PBEsol (partly with r2SCAN force constants) + T-matrix and Boltzmann transport run on 4H-SiC, germanium on the carbon site, 4H phase, 1×10²⁰ cm⁻³ neutral defects on C h sites (remark: the same calculation in r2SCAN missed its lab check) finished: in-plane (⊥ c) lattice thermal conductivity at room temperature = 176 W/(m K), κ_L ∥ c at room temperature = 158 W/(m K)